According to r²SCAN, cobalt digermanide (CoGe2) (Cmce, #64) ((100) plane strained biaxially by +4.5%) has a longest distance from Co to its first shell of neighbours of 2.530 Å and a strain normal to the (100) plane of -3.182 %.